First-principles data

MVS gives a sheet of MgPSe3 in R-3 (2 layers) an electron band mass of 0.43 m_0.

r2SCAN gives Sr4Pb4S4Te3Se in R3m, No. 160 an electron band mass of 0.25 m_0.

PBEsol+D3(BJ) predicts that barium gold oxide (Ba5Au2O8) in I4/mmm, No. 139 has an electron band mass of 0.58 m_0.

HISS+SOC gives a 2D form of sodium tantalum bromide (NaTaBr6) in C2/m, No. 12 (2-layer stack) (remark: doubtful) an electron band mass of 1.62 m_0.